* Zr3Zn (#129), spin-orbit: if heavy: r2SCAN logarithmic mean energy of the phonons that couple in r2SCAN, with any correction for spin-orbit coupling 11.7 meV, London penetration depth without defects in r2SCAN, with any correction for spin-orbit coupling 67 nm, coherence length without defects in r2SCAN, with any correction for spin-orbit coupling 60 nm, spread of the superconducting gap over the Fermi surface in r2SCAN, with any correction for spin-orbit coupling 30 %, product of λ and the phonons' mean square energy in r2SCAN, with any correction for spin-orbit coupling 159 meV²
* CaC6 (#191), spin-orbit: if heavy: r2SCAN logarithmic mean energy of the phonons that couple in r2SCAN, with any correction for spin-orbit coupling 25.7 meV, London penetration depth without defects in r2SCAN, with any correction for spin-orbit coupling 47 nm, coherence length without defects in r2SCAN, with any correction for spin-orbit coupling 27 nm, spread of the superconducting gap over the Fermi surface in r2SCAN, with any correction for spin-orbit coupling 46 %, product of λ and the phonons' mean square energy in r2SCAN, with any correction for spin-orbit coupling 4674 meV², depairing current density without defects 172 MA/cm²
* AlSi2 (#141), spin-orbit: if heavy: r2SCAN logarithmic mean energy of the phonons that couple in r2SCAN, with any correction for spin-orbit coupling 16.7 meV, London penetration depth without defects in r2SCAN, with any correction for spin-orbit coupling 52 nm, coherence length without defects in r2SCAN, with any correction for spin-orbit coupling 1286 nm, product of λ and the phonons' mean square energy in r2SCAN, with any correction for spin-orbit coupling 332 meV²
* Ru5Si3 (#55), spin-orbit: if heavy: r2SCAN logarithmic mean energy of the phonons that couple in r2SCAN, with any correction for spin-orbit coupling 15.9 meV, London penetration depth without defects in r2SCAN, with any correction for spin-orbit coupling 84 nm, coherence length without defects in r2SCAN, with any correction for spin-orbit coupling 45 nm, spread of the superconducting gap over the Fermi surface in r2SCAN, with any correction for spin-orbit coupling 35 %, product of λ and the phonons' mean square energy in r2SCAN, with any correction for spin-orbit coupling 316 meV²
* Nb12RhGe3 (Fm-3), spin-orbit: if heavy: r2SCAN logarithmic mean energy of the phonons that couple in r2SCAN, with any correction for spin-orbit coupling 17.4 meV, London penetration depth without defects in r2SCAN, with any correction for spin-orbit coupling 124 nm, coherence length without defects in r2SCAN, with any correction for spin-orbit coupling 10 nm, spread of the superconducting gap over the Fermi surface in r2SCAN, with any correction for spin-orbit coupling 31 %, product of λ and the phonons' mean square energy in r2SCAN, with any correction for spin-orbit coupling 355 meV²
* Mg6B2N (#187), spin-orbit: if heavy: r2SCAN logarithmic mean energy of the phonons that couple in r2SCAN, with any correction for spin-orbit coupling 30.4 meV, product of λ and the phonons' mean square energy in r2SCAN, with any correction for spin-orbit coupling 453 meV²
* Mg2Ni3Cd3 (#123), spin-orbit: if heavy: r2SCAN logarithmic mean energy of the phonons that couple in r2SCAN, with any correction for spin-orbit coupling 10.8 meV, product of λ and the phonons' mean square energy in r2SCAN, with any correction for spin-orbit coupling 49 meV²
* Nb5P3 (#140), spin-orbit: if heavy: r2SCAN logarithmic mean energy of the phonons that couple in r2SCAN, with any correction for spin-orbit coupling 16.2 meV, London penetration depth without defects in r2SCAN, with any correction for spin-orbit coupling 92 nm, coherence length without defects in r2SCAN, with any correction for spin-orbit coupling 11 nm, spread of the superconducting gap over the Fermi surface in r2SCAN, with any correction for spin-orbit coupling 19 %, product of λ and the phonons' mean square energy in r2SCAN, with any correction for spin-orbit coupling 511 meV²
* Ti6Si2B (#189), spin-orbit: if heavy: r2SCAN logarithmic mean energy of the phonons that couple in r2SCAN, with any correction for spin-orbit coupling 28.6 meV, product of λ and the phonons' mean square energy in r2SCAN, with any correction for spin-orbit coupling 224 meV²
* NbGaAl4 (P6322), spin-orbit: if heavy: r2SCAN logarithmic mean energy of the phonons that couple in r2SCAN, with any correction for spin-orbit coupling 14.7 meV, London penetration depth without defects in r2SCAN, with any correction for spin-orbit coupling 93 nm, coherence length without defects in r2SCAN, with any correction for spin-orbit coupling 8 nm, spread of the superconducting gap over the Fermi surface in r2SCAN, with any correction for spin-orbit coupling 34 %, product of λ and the phonons' mean square energy in r2SCAN, with any correction for spin-orbit coupling 573 meV², depairing current density without defects 147 MA/cm²
* ZrTiN2 (#141), spin-orbit: if heavy: r2SCAN logarithmic mean energy of the phonons that couple in r2SCAN, with any correction for spin-orbit coupling 24.1 meV, London penetration depth without defects 37 nm, coherence length without defects in r2SCAN, with any correction for spin-orbit coupling 28 nm, spread of the superconducting gap over the Fermi surface in r2SCAN, with any correction for spin-orbit coupling 32 %, product of λ and the phonons' mean square energy in r2SCAN, with any correction for spin-orbit coupling 1143 meV²
* ScAl4Ti5N10 (#156), spin-orbit: if heavy: r2SCAN logarithmic mean energy of the phonons that couple in r2SCAN, with any correction for spin-orbit coupling 28.9 meV, London penetration depth without defects in r2SCAN, with any correction for spin-orbit coupling 78 nm, coherence length without defects in r2SCAN, with any correction for spin-orbit coupling 37 nm, spread of the superconducting gap over the Fermi surface in r2SCAN, with any correction for spin-orbit coupling 29 %, product of λ and the phonons' mean square energy in r2SCAN, with any correction for spin-orbit coupling 1048 meV²
* CuBe (P213), spin-orbit: if heavy: r2SCAN logarithmic mean energy of the phonons that couple in r2SCAN, with any correction for spin-orbit coupling 19.8 meV, London penetration depth without defects in r2SCAN, with any correction for spin-orbit coupling 36 nm, coherence length without defects in r2SCAN, with any correction for spin-orbit coupling 110 nm, spread of the superconducting gap over the Fermi surface in r2SCAN, with any correction for spin-orbit coupling 63 %, product of λ and the phonons' mean square energy in r2SCAN, with any correction for spin-orbit coupling 789 meV²
* Sc4Nb5C4N5 (#164), spin-orbit: if heavy: r2SCAN logarithmic mean energy of the phonons that couple in r2SCAN, with any correction for spin-orbit coupling 21.5 meV, London penetration depth without defects in r2SCAN, with any correction for spin-orbit coupling 71 nm, coherence length without defects in r2SCAN, with any correction for spin-orbit coupling 25 nm, spread of the superconducting gap over the Fermi surface in r2SCAN, with any correction for spin-orbit coupling 90 %, product of λ and the phonons' mean square energy in r2SCAN, with any correction for spin-orbit coupling 1145 meV²
* Sc2B2C (R-3m), spin-orbit: if heavy: r2SCAN logarithmic mean energy of the phonons that couple in r2SCAN, with any correction for spin-orbit coupling 51.5 meV, London penetration depth without defects in r2SCAN, with any correction for spin-orbit coupling 66 nm, coherence length without defects in r2SCAN, with any correction for spin-orbit coupling 1024 nm, spread of the superconducting gap over the Fermi surface in r2SCAN, with any correction for spin-orbit coupling 186 %, product of λ and the phonons' mean square energy in r2SCAN, with any correction for spin-orbit coupling 1216 meV²
* Co2Ni2ZnSi5 (#164), spin-orbit: if heavy: r2SCAN logarithmic mean energy of the phonons that couple in r2SCAN, with any correction for spin-orbit coupling 25.1 meV, product of λ and the phonons' mean square energy in r2SCAN, with any correction for spin-orbit coupling 187 meV²
* Sc6O5N (C2/m), spin-orbit: if heavy: r2SCAN logarithmic mean energy of the phonons that couple in r2SCAN, with any correction for spin-orbit coupling 34.0 meV, London penetration depth without defects in r2SCAN, with any correction for spin-orbit coupling 46 nm, coherence length without defects in r2SCAN, with any correction for spin-orbit coupling 168 nm, spread of the superconducting gap over the Fermi surface in r2SCAN, with any correction for spin-orbit coupling 57 %, product of λ and the phonons' mean square energy in r2SCAN, with any correction for spin-orbit coupling 752 meV², thermodynamic critical field at 0 K 33 mT
* Zr4RhN2 (#139), spin-orbit: if heavy: r2SCAN logarithmic mean energy of the phonons that couple in r2SCAN, with any correction for spin-orbit coupling 11.5 meV, London penetration depth without defects in r2SCAN, with any correction for spin-orbit coupling 70 nm, coherence length without defects in r2SCAN, with any correction for spin-orbit coupling 29 nm, spread of the superconducting gap over the Fermi surface in r2SCAN, with any correction for spin-orbit coupling 27 %, product of λ and the phonons' mean square energy in r2SCAN, with any correction for spin-orbit coupling 402 meV²
* Ba3O2 (#129), spin-orbit: if heavy: r2SCAN logarithmic mean energy of the phonons that couple in r2SCAN, with any correction for spin-orbit coupling 9.5 meV, London penetration depth without defects in r2SCAN, with any correction for spin-orbit coupling 89 nm, coherence length without defects in r2SCAN, with any correction for spin-orbit coupling 1823 nm, product of λ and the phonons' mean square energy in r2SCAN, with any correction for spin-orbit coupling 88 meV²
* Zr2MoTc3 (#194), spin-orbit: if heavy: r2SCAN logarithmic mean energy of the phonons that couple in r2SCAN, with any correction for spin-orbit coupling 12.3 meV, London penetration depth without defects in r2SCAN, with any correction for spin-orbit coupling 80 nm, coherence length without defects 7 nm, spread of the superconducting gap over the Fermi surface in r2SCAN, with any correction for spin-orbit coupling 33 %, product of λ and the phonons' mean square energy in r2SCAN, with any correction for spin-orbit coupling 408 meV²
* CoNiSi4 (#166), spin-orbit: if heavy: r2SCAN logarithmic mean energy of the phonons that couple in r2SCAN, with any correction for spin-orbit coupling 29.3 meV, product of λ and the phonons' mean square energy in r2SCAN, with any correction for spin-orbit coupling 292 meV²
* Y2InZrN2 (#194), spin-orbit: if heavy: r2SCAN logarithmic mean energy of the phonons that couple in r2SCAN, with any correction for spin-orbit coupling 18.2 meV, product of λ and the phonons' mean square energy in r2SCAN, with any correction for spin-orbit coupling 259 meV²
* Sc3C2O (P-3m1), spin-orbit: if heavy: r2SCAN logarithmic mean energy of the phonons that couple in r2SCAN, with any correction for spin-orbit coupling 40.0 meV, product of λ and the phonons' mean square energy in r2SCAN, with any correction for spin-orbit coupling 669 meV², thermodynamic critical field at 0 K 0 mT
* Mo2CH (#166), spin-orbit: if heavy: r2SCAN logarithmic mean energy of the phonons that couple in r2SCAN, with any correction for spin-orbit coupling 29.4 meV, London penetration depth without defects in r2SCAN, with any correction for spin-orbit coupling 43 nm, coherence length without defects in r2SCAN, with any correction for spin-orbit coupling 33 nm, spread of the superconducting gap over the Fermi surface in r2SCAN, with any correction for spin-orbit coupling 49 %, product of λ and the phonons' mean square energy in r2SCAN, with any correction for spin-orbit coupling 1495 meV², thermodynamic critical field at 0 K 173 mT